Computed values

| Formula | Space group | Case | Method | Remark | Result |
|---|---|---|---|---|---|
| H-type lanthanum disilicate | P-1 | interstitial oxygen | DD-RSH-CAM | - | transition level ε(+2/+1) measured from the VBM 1.60 eV; transition level ε(+2/+1) measured down from the CBM 6.96 eV; transition level ε(+1/0) measured from the VBM 2.59 eV; transition level ε(+1/0) measured down from the CBM 5.96 eV; transition level ε(0/−2) measured from the VBM 3.78 eV; transition level ε(0/−2) measured down from the CBM 4.77 eV |
| SrCa4O5 | C2/m | Sr on Ca's site, site 4i at 0.4 0 0.6, in the growth that favours it most | r2SCAN with HSE06 band edges | - | charge-state 0 formation energy (E$_F$ at the VB maximum) 0.18 eV |
| cubic scandia | Ia-3 | oxygen-site hydrogen, growth conditions most conducive to defect formation | r2SCAN with HSE06 band edges | - | charge-state +1 formation energy (E$_F$ at the VB maximum) -3.95 eV; charge-state 0 formation energy (E$_F$ at the VB maximum) 0.97 eV; charge-state -1 formation energy (E$_F$ at the VB maximum) 6.17 eV |
| YTi$_x$Mn$_{1-x}$O$_3$ (x = 0.75) | Pnma | disordered solid solution | r2SCAN+U | - | average Ti–O nearest-neighbor distance 2.03 Å; average Mn–O nearest-neighbor distance 2.15 Å |
| Ti$_3$ZnO (001) | Cmcm | top layer TiZn, then Ti and, on the other side, top layer Ti, then O | r2SCAN | - | surface energy averaged over both terminations 2.03 J m⁻²; mean tensile surface stress averaged over in-plane directions 3.0 N/m |
| Te (tellurium) | R-3 | nitrogen substitutional | r2SCAN+rVV10 with HSE06 band edges | - | transition level ε(0/−1) measured from the VBM 0.00 eV; transition level ε(0/−1) measured down from the CBM 0.89 eV |
| EuRh2 | Fd-3m | (311) surface, ending in half a plane of Rh over Eu | r2SCAN | - | sphere-integrated magnetisation of the outermost rhodium atoms 0.45 μ_B; sphere-integrated magnetisation of the outermost europium atoms 6.79 μ_B |
| CuBSe$_2$ | Pna2$_1$ | interstitial boron | r2SCAN with HSE06 band edges | further charges may be stable | zero-phonon line for electron capture in charge state +1 1.49 eV; relaxation energy for electron capture in charge state +1 0.13 eV; average phonon energy for electron capture in charge state +1 49 meV; Huang–Rhys factor (lower bound) for electron capture in the +1 charge state 2.6; classical activation energy for non-radiative electron capture by a centre of charge +1 3.56 eV; emission maximum assuming radiative electron capture by a center of charge +1 1.36 eV |